| Compound | Case | Theory | Remark | Integrated s spin density within the atom's PAW sphere [electrons] | p spin population ρp inside the atom's PAW sphere [electrons] | Spin-up minus spin-down d occupation in the atom's PAW sphere [electrons] |
|---|---|---|---|---|---|---|
| underdense amorphous InGaZnO4 of density 5.24 g/cm³ | In atom (neighbours O at 2.05, 2.08, 2.11, 2.24 and 2.26 Å; nearest metal In at 2.99 Å; 4.43 Å from the defect) at an O vacancy holding one H (charge 0; as H on metal; the missing O was bonded to 2 In and 2 Zn; nearest metals In at 1.8 Å, In at 2.2 Å, Zn at 2.3 Å, Zn at 2.5 Å and Ga at 4.0 Å) | r2SCAN | a learned potential made the glass; this form is never the stable one in HSE06 | 0.002 | 0.002 | 0.001 |